DFT results

DFT-r2SCAN gives Cu5Al3 (110) in Cmmm, no. 65 a γ_surf of 1.55 J/m2. r2SCAN+rVV10 predicts that MoCd7Sn8Sb8As8 in P1 has a V/N of 30.8 Å^3/atom. DFT-r2SCAN predicts that RbPtSi in Pnma, no. 62 has a V/N of 32.3 Å^3/atom. DFT-r2SCAN gives KSnAs (10-10) in P63mc, no. 186 a r2SCAN-calculated energy of nondissociative adsorption of CO2 of -0.98 eV. DFT-r2SCAN gives a neutral vacancy on the arsenic sublattice (VAs) in rock-salt yttrium arsenide a vacancy-induced change in total magnetic moment of 0.00 μ_B. DFT-HSE06 gives BiTa3Nb8O28F4 in Cmmm, no. 65 a calculated energy band gap of 3.37 eV. DFT-HSE06 predicts that Cu2MgGeTe4 in I-42m has a calculated minimum direct energy gap of 0.95 eV. DFT-r2SCAN predicts that Li11Nb12O36 in P1 has a V/N of 10.8 Å^3/atom. RPBE against the same mixture relaxed again predicts that Bi5Ir2O12 in C2/m, no. 12 (compare: mixture) has a RPBE formation energy with respect to the mixture of competing phases of 11 meV atom⁻¹. DFT-r2SCAN gives a hydrogen interstitial (H_i) in ScNi4Sb2 in P42/mnm, no. 136 a binding energy of a single interstitial H atom of 0.03 eV, a relaxation volume Ω_rel of an interstitial hydrogen atom of 4.2 Å3 and a change in total magnetic moment of the cell on adding one H atom of 0.00 μ_B. DFT-r2SCAN gives Ca3Bi2O in Pbam, no. 55 a shear elastic modulus of 17 GPa and a Young's modulus of elasticity of 44 GPa. DFT-r2SCAN predicts that Er3InN (100) in Pm-3m, no. 221 has a γ_surf of 1.25 J/m2.